Q: What does EAM (force field) give for Mo2W3Al (space group Cm)?
A: The transverse acoustic velocity v_T in polycrystalline form is 2.833 km/s and the elastic-constant Debye temperature T_D is 373.2 K.